Calculated properties

| Formula | System | Method | Remark | Result |
|---|---|---|---|---|
| Si(111), with one H on each top Si atom | etch step (*Si)SiH3 + HF(g) → *SiH + SiH3F(g) (HF breaking the last Si-Si back bond), 1.15 nm² cell | r²SCAN+rVV10 | - | r(Si-F) at the TS, bond formed 1.95 Å; r(Si-H) at the TS, bond formed 1.79 Å; interatomic F-H distance in the activated complex (bond cleaved by the reaction) 1.22 Å; Si–Si distance at the saddle point, bond broken by the reaction 2.59 Å; lower bound on the imaginary-mode wavenumber of the transition state 1023 1/cm |
| α-cristobalite SiO2 cut along the (101) plane and hydroxylated to 4.9 Q³ Si–OH groups per nm² | etch step (*CH2)SiF2(CH3) + HF(g) + NH3(g) → *CH3 + NH3(g) + SiF3(CH3)(g) (HF breaking the last Si-C back bond, with NH3 as the proton's relay), 1.63 nm² cell | r²SCAN+rVV10 | the saddle covers only a later part of the step | Si-F distance at the transition state (a bond that the reaction forms) 1.62 Å; N-H distance at the transition state (a bond that the reaction forms) 1.02 Å; C-H distance at the transition state (a bond that the reaction forms) 1.49 Å; fluorine–hydrogen separation in the transition state for the bond that breaks 2.69 Å; nitrogen–hydrogen separation in the transition state for the bond that breaks 1.25 Å; silicon–carbon separation in the transition state for the bond that breaks 2.46 Å |
| OH/NH-terminated β-Si3N4(0001) (6.0 OH/nm², 6.0 NH/nm²) | etch step (*N)2(*NH)SiF + HF(g) → (*N)2SiF2···*NH2 (HF adding across the Si-N back bond (to *NH)), 1.50 nm² cell | r²SCAN+rVV10 | the surface is metastable, as it has a lower form | Si-F distance at the transition state (a bond that the reaction forms) 2.25 Å; N-H distance at the transition state (a bond that the reaction forms) 1.03 Å; fluorine–hydrogen separation in the transition state for the bond that breaks 1.68 Å; lower bound for the imaginary wavenumber at the transition state 262 1/cm |